Calculations on the gas-phase electron-impact dissociative ionization e + CF2 → CF⁺ + F + 2e with PBE0-D3(BJ)//ωB97X-D3(BJ) yield a thermodynamic energy threshold E_thr at 0 K of 14.63 eV.
With B2GP-PLYP-D3(BJ)//ωB97X-D3(BJ), we obtain for the gas-phase electron-impact dissociative ionization Ni(CO)2(PH3) + e⁻ → CO⁺ + Ni(CO)(PH3) + 2e⁻ (remark: not checked against measurements) a thermodynamic energy threshold E_thr at 0 K of 15.87 eV.
With ωB97M-V//ωB97X-D3(BJ), we obtain for the gas-phase dissociative electron attachment e⁻ + InMe(OH) → InMe + OH⁻ (remark: not checked against measurements) a thermodynamic energy threshold E_thr at 0 K of 0.73 eV.
With r2SCAN-D4//ωB97X-D3(BJ), we obtain for the gas-phase dissociative ionization e⁻ + ScH(OMe)2 → ScH(OMe)⁺ + OCH3 + 2 e⁻ (remark: not checked against measurements) a thermodynamic energy threshold E_thr at 0 K of 10.87 eV.
With B2GP-PLYP-D3(BJ)//ωB97X-D3(BJ), we obtain for the gas-phase dissociative ionization e⁻ + Ag(allyl) → Ag⁺ + allyl + 2 e⁻ (remark: not checked against measurements) a thermodynamic energy threshold E_thr at 0 K of 8.85 eV.
Calculations on dissociative electron attachment to gas-phase AlFCl2 yielding AlFCl⁻ + Cl with r2SCAN-D4//ωB97X-D3(BJ) (remark: not checked against measurements) yield a thermodynamic energy threshold E_thr at 0 K of 2.93 eV.
With r2SCAN-D4//ωB97X-D3(BJ), we obtain for the gas-phase ion-pair formation e⁻ + Si(nPr)F3 → SiF3⁻ + nPr⁺ (rearranged) + e⁻ (remark: not checked against measurements) a thermodynamic energy threshold E_thr at 0 K of 8.95 eV.
With B2GP-PLYP-D3(BJ)//ωB97X-D3(BJ), we obtain for dissociative ionization of gaseous RuBr4 into RuBr3 + Br⁺ + 2 e⁻ by electron impact (remark: not checked against measurements) a thermodynamic energy threshold E_thr at 0 K of 14.10 eV.
With ωB97M-V//ωB97X-D3(BJ), we obtain for the gas-phase dissociative electron attachment e⁻ + TaCl4(NHtBu) → TaCl3(NHtBu) + Cl⁻ (remark: not checked against measurements) a thermodynamic energy threshold E_thr at 0 K of 0.06 eV.
With CCSD(T)//ωB97X-D3(BJ), we obtain for the gas-phase dissociative electron attachment e⁻ + tBuSH → CH3C(CH2)(CH3)SH + H⁻ (parent molecule: tert-butanethiol) (remark: not checked against measurements) a thermodynamic energy threshold E_thr at 0 K of 3.55 eV.
Calculations on the gas-phase ion-pair formation e⁻ + BMe2(AsH3) → BMe(AsH3)⁺ + CH3⁻ + e⁻ with B2GP-PLYP-D3(BJ)//ωB97X-D3(BJ) (remark: not checked against measurements; the neutral has a lower form) yield a thermodynamic energy threshold E_thr at 0 K of 10.02 eV.
With ωB97M-V//ωB97X-D3(BJ), we obtain for the gas-phase ion-pair formation e⁻ + BF3(NHMe2) → BF2(NHMe2)⁺ + F⁻ + e⁻ (remark: not checked against measurements) a thermodynamic energy threshold E_thr at 0 K of 8.92 eV.
Calculations on the reaction SbHCl(g) + e⁻ → SbCl⁺(g) + H⁻(g) + e⁻ with PBE0-D3(BJ)//ωB97X-D3(BJ) (remark: not checked against measurements) yield a thermodynamic energy threshold E_thr at 0 K of 10.29 eV.
With CCSD(T)//ωB97X-D3(BJ), we obtain for the gas-phase ion-pair formation e⁻ + WClBr2 → WBr2⁺ + Cl⁻ + e⁻ (remark: not checked against measurements) a thermodynamic energy threshold E_thr at 0 K of 8.67 eV.
With ωB97M-V//ωB97X-D3(BJ), we obtain for the gas-phase ion-pair formation e⁻ + SnCl3(acac) → SnCl3⁻ + acac⁺ (rearranged) + e⁻ (acac: acetylacetonato) (remark: not checked against measurements) a thermodynamic energy threshold E_thr at 0 K of 7.29 eV.
With CCSD(T)//ωB97X-D3(BJ), we obtain for the reaction B(GeH3)Cl2(g) + e⁻ → B(GeH3)Cl⁺(g) + Cl⁻(g) + e⁻ (remark: not checked against measurements) a thermodynamic energy threshold E_thr at 0 K of 8.32 eV.
Calculations on the gas-phase dissociative ionization e⁻ + ZrF4(NHMe2) → ZrF4⁺ + HNMe2 + 2 e⁻ with r2SCAN-D4//ωB97X-D3(BJ) (remark: not checked against measurements) yield a thermodynamic energy threshold E_thr at 0 K of 14.58 eV.
With B2GP-PLYP-D3(BJ)//ωB97X-D3(BJ), we obtain for the gas-phase dissociative electron attachment e⁻ + Si(iPr)4 → Si(iPr)3⁻ + iPr (remark: not checked against measurements) a thermodynamic energy threshold E_thr at 0 K of 2.45 eV.
With ωB97M-V//ωB97X-D3(BJ), we obtain for the gas-phase electron-impact dissociative ionization ZrCl(OH) + e⁻ → OH⁺ + ZrCl + 2e⁻ (remark: not checked against measurements; a ground state's spin is unsure) a thermodynamic energy threshold E_thr at 0 K of 18.64 eV.
Calculations on the gas-phase dissociative electron attachment e⁻ + SeO2Cl → SeO2⁻ + Cl with CCSD(T)//ωB97X-D3(BJ) (remark: not checked against measurements) yield a thermodynamic energy threshold E_thr at 0 K of -1.34 eV.
With PBE0-D3(BJ)//ωB97X-D3(BJ), we obtain for electron-impact cracking of SnH3(NH2) gas to SnH3⁺ + NH2 + 2e⁻ (remark: not checked against measurements) a thermodynamic energy threshold E_thr at 0 K of 10.65 eV.
Calculations on the gas-phase ion-pair formation e⁻ + (CF3)2CO → CF3C(O)CF2⁺ + F⁻ + e⁻ (parent molecule: hexafluoroacetone) with CCSD(T)//ωB97X-D3(BJ) (remark: not checked against measurements) yield a thermodynamic energy threshold E_thr at 0 K of 10.95 eV.
With ωB97M-V//ωB97X-D3(BJ), we obtain for gas-phase negative ion formation via e⁻ + CoCl2(NH2) → CoCl(NH2) + Cl⁻ (remark: not checked against measurements) a thermodynamic energy threshold E_thr at 0 K of -1.46 eV.
With PBE0-D3(BJ)//ωB97X-D3(BJ), we obtain for the gas-phase dissociative ionization e⁻ + c-Si5H10 → H9Si5 (SMILES [SiH]1[SiH2][SiH2][SiH2][SiH2]1) + H⁺ + 2 e⁻ (parent molecule: cyclopentasilane) (remark: not checked against measurements) a thermodynamic energy threshold E_thr at 0 K of 17.09 eV.